{"compound": "LaErO3 in its perovskite form", "system": "fully relaxed Pnma, axes apc ≤ bpc ≤ cpc, single-domain response at 0 K and constant strain", "method": "r2SCAN+rVV10 with PBEsol's Born charges and ε∞", "static permittivity along a": 29.3, "static permittivity along b": 29.3, "static permittivity along c": 42.5}
{"compound": "dried a-SiO2 with strained, exposed Si atoms and 1.4 free OH groups per nm²", "system": "surface O atom (bonded to 2 Si, and to Ru of the adsorbate; 1.8 Å below the adsorbate-free surface's top heavy atom) beside intact adsorbed RuO4, 0.69 nm⁻² coverage", "method": "r2SCAN on r2SCAN+rVV10 geometries", "remark": "one small patch, and a learned potential made the glass; the surface is metastable, as it has a lower form", "Bader charge of O (ground state) [e]": -1.48, "Bader charge of O (with the core hole, counting its charge) [e]": -0.90}
{"compound": "Hf(OMe)4 adsorbed on amorphous Al2O3 with 7.2 OH per nm²", "system": "non-dissociative adsorption, θ = 0.90 nm⁻²", "method": "r2SCAN+rVV10", "remark": "partly dissociated, with a bond stretched by over 18%; one small patch, and a learned potential made the glass; the surface is metastable, as it has a lower form; a bond of the surface opens", "shortest bond from adsorbate Hf to surface O [Å]": 2.19, "shortest bond from adsorbate O to surface Al [Å]": 1.78, "shortest hydrogen bond (O-H···O, from the surface's H to the acceptor) [Å]": 2.27, "largest change in Hf-O bond length on adsorption [Å]": 0.418, "largest change in C-O bond length on adsorption [Å]": 0.029}
{"compound": "N-incorporated GeO2 on Ge(001)", "system": "O atom (bonded to 2 Ge at 1.75 to 1.76 Å with an angle of 131°; 5.4 Å into the amorphous GeO2 from the interface) in a stack", "method": "HSE06 ΔSCF", "remark": "atoms' shifts narrowly missed their lab check; one small model of the interface", "core-level O 1s binding-energy shift (relative to the mean line inside the amorphous GeO2) [eV]": 0.24}
{"compound": "free pair of neutral sodium and scandium atoms", "system": "lowest electronic state found, relative to the separated-atom limit", "method": "scalar-relativistic ωB97M-V", "remark": "not checked against measurements", "interaction energy (0.9 Å apart) [eV]": 86.76, "interaction energy (1 Å apart) [eV]": 60.51, "interaction energy (1.1 Å apart) [eV]": 41.71, "interaction energy (1.2 Å apart) [eV]": 28.60, "interaction energy (1.3 Å apart) [eV]": 19.70, "interaction energy (1.4 Å apart) [eV]": 13.59}
{"compound": "gaseous SiH2(NHMe2)", "system": "name: (dimethylamine)dihydridosilicon", "method": "B2GP-PLYP-D3(BJ)//ωB97X-D3(BJ)", "remark": "not checked against measurements", "vertical ionization energy [eV]": 7.24, "adiabatic ionization energy [eV]": 6.59}
{"compound": "rock salt GaN with Lu on 41.7% of the cation sites", "system": "stress-free, one quasi-random Ga28Lu20N48 cell", "method": "r²SCAN", "remark": "not checked against measurements", "lattice constant a [Å]": 4.521}
{"compound": "gas-phase dissociative ionization e⁻ + BMeBr2 → BBr2⁺ + CH3 + 2 e⁻", "method": "CCSD(T)//ωB97X-D3(BJ)", "remark": "not checked against measurements", "thermochemical threshold energy at 0 K [eV]": 11.56}
{"compound": "non-crystalline InGaZnO4", "system": "Ga atom (bonded to 5 O; 2.33 Å from the defect) at interstitial H (charge -1; as a hydroxyl; nearest metals Ga at 2.3 Å, In at 2.8 Å, In at 2.9 Å, In at 3.2 Å and In at 3.3 Å)", "method": "LAK on r2SCAN geometries", "remark": "such values missed their lab check; a learned potential made the glass; it may ionize in a larger cell; metals trap two of the electrons, and in HSE06 such forms are almost never as stable as charge +1", "quadrupole coupling C_Q of ⁷¹Ga [MHz]": -13.0}
{"compound": "clean (001) surface of GaAs in the c(4×4)β structure", "system": "reaction HCl(g) → Cl* + H* (dissociative adsorption) at the two atoms of one dimer (bare As and bare As), dimer located midway along its block, lateral cell area 1.28 nm²", "method": "r2SCAN+rVV10", "remark": "not checked against measurements", "adsorption energy before reaction (negative if bound) [eV]": -0.20, "reaction energy (from the separated reactants to the product) [eV]": 0.52}
{"compound": "dissociation of surface-bound cyclo[CH(SiH2)CHCHCHCH] into cyclo[CH(SiH)CHCHCHCH]* and H* on NbSi2(10-12) terminated by Si", "method": "r2SCAN+rVV10//rev-vdW-DF2", "remark": "not checked against measurements", "reaction energy (each species adsorbed separately) [eV]": 0.05}
{"compound": "Sn substituting for Al at the Σ3 (112)[1-10] symmetric tilt grain boundary in CsCl-type NiAl", "system": "substituting for Al 3.6 Å from the boundary plane, one solute atom per 0.80 nm²", "method": "r²SCAN", "remark": "not checked against measurements", "segregation energy from a substitutional site in bulk NiAl (negative if bound) [eV]": 0.03}
{"compound": "amorphous HfO2 with 6.7 OH per nm²", "system": "reaction [C4H4N]* + Hf(NMe2)4 → NMe2* + [C4H4N]Hf(NMe2)3 (Hf(NMe2)4 = tetrakis(dimethylamido)hafnium) at a full inhibitor layer of pyrrole (bound by pyrrole + OH* → C4H4N* + H2O; 3.3 per nm²), less one molecule per cell,, 1.19 nm² cell, gas at 10 Pa", "method": "transition-state theory on rev-vdW-DF2//r2SCAN+rVV10", "remark": "not checked against measurements; from a constrained structure, not a true saddle; one patch of a glass that a learned potential made; the products lie above the transition state; with estimated vibrations", "log10 of the net rate per site in s⁻¹, ignoring competing reactions (150 °C)": -6.9, "log10 of the net rate per site in s⁻¹, ignoring competing reactions (250 °C)": -7.1, "log10 of the net rate per site in s⁻¹, ignoring competing reactions (350 °C)": -7.2}
{"compound": "surface reaction Al(CH3)2Cl2* + Ti(CH3)Cl2* → Ti(CH3)2Cl2* + Al(CH3)Cl2* on the Al-terminated γ-TiAl(110) surface", "method": "harmonic transition-state theory on RPBE//rev-vdW-DF2", "remark": "may include the slab's own magnetism; only an estimate, as no saddle converged", "log10 of the forward rate constant in s⁻¹ (200 °C, per site at unit coverages)": 0.4, "log10 of the forward rate constant in s⁻¹ (300 °C, per site at unit coverages)": 2.3, "log10 of the forward rate constant in s⁻¹ (400 °C, per site at unit coverages)": 3.7}
{"compound": "gaseous Rh(NMe2)2⁺", "system": "singlet, cation of: bis(dimethylamido)rhodium", "method": "r2SCAN-D4//ωB97X-D3(BJ)", "remark": "a ground state's spin is unsure", "electronic energy of the triplet relative to the singlet [eV]": 0.02, "electronic energy of the quintet relative to the singlet [eV]": 0.41}
{"compound": "polar orthorhombic ZrO2 (space group Pca2_1) with 3.12% of the cations replaced by Gd and 3.12% by Nb", "system": "all stresses relaxed to zero, one SQS model Zr30GdNbO64, homogeneous (not domain-wall) switching with polar and spacer layers swapped", "method": "r2SCAN+rVV10", "mean travel of the anions relative to the cations [Å]": 0.575, "effective charge of an anion over its travel [e]": -1.97}